First-principles data

monoclinic Na3SbO4 (P2/c, monoclinic) was studied in r²SCAN, where its field gradient Vzz (Sb) equals 8.72 ×10²¹ V/m², its field gradient's asymmetry (Sb) equals 0.50, its quadrupole coupling size (Sb) equals 114 MHz and its highest NQR line (Sb) equals 32.9 MHz. Within r2SCAN+rVV10, monoclinic C4H4BrKN2O3 (P2_1/c, monoclinic) is found to have an electron mass (at 7° from a) of 3.4 m_e and an electron mass (across that direction) of 16 m_e. triclinic Mn2CrO4 (P-1, triclinic) was studied in HSE06, where its sizes of the largest moments within atomic spheres (Mn) equals 4.03 μB and its sizes of the largest moments within atomic spheres (Cr) equals 2.47 μB. Within r²SCAN, Ba2Pt3Ge5 (Ibam) is found to have a resistivity times mean free path along worst axis of 36.6 ×10⁻¹⁶ Ω m².